Computed values

1. C8H12Cu2O8P2 [P2_1/c]: r2SCAN+rVV10 b-axis electron effective mass 14 m0
2. wurtzite-derived orthorhombic N2SnZn [Pna2_1]: r²SCAN VB1–VB2 splitting 0.00 eV
3. YHf3 [P63/mmc]: r²SCAN average Bader volume of Y 17.4 Å3, average Bader volume of Hf 26.8 Å3
4. CaF6Ti [C2/m]: r²SCAN average Bader volume of Ca 12.0 Å3, average Bader volume of Ti 6.4 Å3, average Bader volume of F 16.9 Å3
5. Sc2Ni3Ge [R-3m]: r²SCAN spectral reflectance R(λ) at 450 nm 45 %, spectral reflectance R(λ) at 550 nm 53 %, spectral reflectance R(λ) at 633 nm 54 %, spectral reflectance R(λ) at 650 nm 55 %
6. Bi2In [I4/mmm]: r2SCAN+rVV10 unscreened plasma energy of the conduction electrons 6.85 eV, lowest bare plasma energy over all polarisations 3.84 eV, lowest plasmon energy 13.80 eV, plasmonic figure of merit −ε′/ε″ at 633 nm 0.40, opaque-surface solar absorptance α_sol 28 %, daylight transmittance of a 10 nm film 12 %
7. Ba2NpRhS6 [C2/m]: r²SCAN volume per atom 24.4 Å³/atom
8. Cl6CrGeTl [P312]: r2SCAN+U+rVV10 density of states effective mass for electrons 6.7 m0, effective density of states at the conduction band edge at room temperature 4.4e+20 cm⁻³, energy separation to the next conduction band of the same spin 0.00 eV, mh 2.7 m0, density-of-states mass md* for holes 2.4 m0, effective valence band density of states (300 K) 9.6e+19 cm⁻³
9. Ba2Pt6GeSb [R-3m]: r²SCAN average Bader volume of Ba 26.5 Å3, average Bader volume of Pt 24.2 Å3, average Bader volume of Ge 14.4 Å3, average Bader volume of Sb 18.8 Å3
10. Cl8Cu2NaZr [P-1]: r2SCAN+rVV10 energy above the hull (EAH) 26 meV/atom, E_coh 3.71 eV per atom, crystallographic density Dx 3.05 g/cm³
11. NiZn2Zr6 [P-62m]: r²SCAN modulus of the zinc nuclear quadrupole coupling e²Qq/h 18.9 MHz, highest NQR transition frequency for Zn 5.67 MHz
12. Br4I2PuTl2 [C2/m]: r2SCAN+U total magnetic moment per atom 0.00 μ_B/atom